hydroxylated m-ZrO₂(1̄11) at a bridging OH coverage of 4.5 nm⁻², C atom (in C3H5O2; bonded to 3 H and C) of reacted EtCOOH (split into C3H5O2 (on Zr) and H (on O)), adsorbed at an areal density of 0.75/nm² | PBEsol ΔSCF on r²SCAN+rVV10 geometries (remark: its lab check passed, but had no case like this; other products may be lower) | binding energy Eb of the carbon 1s level with respect to the vacuum level of the surface without adsorbates (calibrated to one measured line): 289.53 eV
hydroxylated (1̄11) face of monoclinic-phase HfO₂ bearing 2.3 terminal and 2.3 bridging OH groups per square nanometer, C atom (bonded to 3 H and Al) of intact adsorbed AlMe2(OiPr), adsorbed at an areal density of 0.76/nm² | PBEsol ΔSCF on r²SCAN+rVV10 geometries (remark: its lab check passed, but had no case like this) | binding energy Eb of the carbon 1s level with respect to the vacuum level of the surface without adsorbates (calibrated to one measured line): 287.96 eV
α-cristobalite SiO₂(101) surface with 4.9 single silanol groups per nm², C atom (in C4H11O2Si; bonded to 3 H and O) of the adsorbed product of the step O-Si(nPr)(OMe)2* + H2O → O-Si(nPr)(OH)(OMe)* + MeOH (earlier: Si(nPr)(OMe)3 binds at O-H and loses OMe as MeOH), adsorbed at an areal density of 0.61/nm² | PBEsol ΔSCF on r²SCAN+rVV10 geometries (remark: its lab check passed, but had no case like this; the product may have lower forms) | binding energy Eb of the carbon 1s level with respect to the vacuum level of the surface without adsorbates (calibrated to one measured line): 291.98 eV
Mo(110), with half a layer of O in threefold hollows (2×1), C atom (bonded to 2 O and C) of intact adsorbed acetic acid, coverage 0.89 per nm² | RPBE ΔSCF on r²SCAN+rVV10 geometries | Fermi-referenced C 1s XPS binding energy calibrated to a single measured peak: 287.43 eV
silicon (100) surface in the 2×1 reconstruction with one fluorine atom bonded to each dimer atom, C atom (in C5H5N; bonded to H, N and C, and to Si of the surface) of reacted pyridine (inserted into a surface Si-Si bond), adsorbed at an areal density of 0.85/nm² | PBEsol ΔSCF on r²SCAN+rVV10 geometries (remark: other products may be lower) | binding energy Eb of the carbon 1s level with respect to the vacuum level of the surface without adsorbates (calibrated to one measured line): 291.28 eV
amorphous Al2O3 with 7.2 OH per nm², C atom (bonded to H and 2 C; one of 5 alike) of intact adsorbed aniline, coverage 0.90 per nm² | r²SCAN ΔSCF on r²SCAN+rVV10 geometries (remark: one small patch, and a learned potential made the glass; the surface is metastable, as it has a lower form) | binding energy Eb of the carbon 1s level with respect to the vacuum level of the surface without adsorbates (calibrated to one measured line): 290.20 eV
CoSi₂(111) without adsorbates, its outer trilayer consisting of one Co plane between two Si planes, C atom (in C8H21N2Si; bonded to N and 3 C; C-N 1.48 Å, C-C 1.52 to 1.53 Å) of reacted SiH2(NHtBu)2 (split into C8H21N2Si (on Co and Si) and H (on Co and Si)), adsorbed at an areal density of 0.91/nm² | PBEsol ΔSCF on r²SCAN+rVV10 geometries (remark: its lab check passed, but had no case like this; other products may be lower; the hole is probably overscreened in this small cell; a charge-transfer final state, so the main line may lie higher) | Fermi-referenced C 1s XPS binding energy calibrated to a single measured peak: 286.26 eV
Ir(111) (clean surface), C atom (bonded to H and 2 C, and to Ir of the surface; C-C 1.50 to 1.52 Å, C-surface Ir 2.10 Å; one of 2 alike) of intact adsorbed RuCp2, adsorbed at an areal density of 0.98/nm² | RPBE ΔSCF on r²SCAN+rVV10 geometries (remark: its lab check passed, but had no case like this; partly dissociated, with a bond stretched by over 18%; at best metastable, as a reacted form is lower) | Fermi-referenced C 1s XPS binding energy calibrated to a single measured peak: 283.65 eV
Ru(0001) (clean surface), C atom (in CH3; bonded to 3 H, and to 3 Ru of the surface) of reacted ZnMe2 (split into CH3Zn (on Ru) and CH3 (on Ru)), adsorbed at an areal density of 0.99/nm² | RPBE ΔSCF on r²SCAN+rVV10 geometries (remark: its lab check passed, but had no case like this; other products may be lower) | Fermi-referenced C 1s XPS binding energy calibrated to a single measured peak: 284.17 eV
Cu(111) (clean surface), C atom (in C3H7Cl2Si; bonded to 3 H and C) of reacted Si(nPr)Cl3 (split into C3H7Cl2Si (on Cu) and Cl (on Cu)), adsorbed at an areal density of 1.14/nm² | RPBE ΔSCF on r²SCAN+rVV10 geometries (remark: its lab check passed, but had no case like this; other products may be lower; the hole is probably overscreened in this small cell; a charge-transfer final state, so the main line may lie higher) | Fermi-referenced C 1s XPS binding energy calibrated to a single measured peak: 284.57 eV
(0001) surface of β-Si₃N₄ with NH₂ and NH coverages of 6.0 and 6.0 nm⁻², C atom (in C7H13HfN2; bonded to 3 H and N; one of 2 alike) of the adsorbed product of the step N-Hf(C5H5)(NMe2)2* + NH3 → N-Hf(C5H5)(NH2)(NMe2)* + HNMe2 (earlier: HfCp(NMe2)3 binds at N-H and loses NMe2 as HNMe2), adsorbed at an areal density of 0.67/nm² | r²SCAN ΔSCF on r²SCAN+rVV10 geometries (remark: its lab check passed, but had no case like this; the product may have lower forms) | binding energy Eb of the carbon 1s level with respect to the vacuum level of the surface without adsorbates (calibrated to one measured line): 289.72 eV
gaseous N,N'-dimethyl-2,4-pentanediimine (enamine) (Hnacnac), C atom (bonded to 3 H and N; C-N 1.45 Å), isolated molecular species | RPBE ΔSCF on r²SCAN+rVV10 geometries | C 1s BE (vs. E_vac, one-point calibration to experiment): 290.58 eV | C 1s XPS peak shift in binding energy, referenced to C with 4 bonded H neighbours in CH₄ vapour: -0.26 eV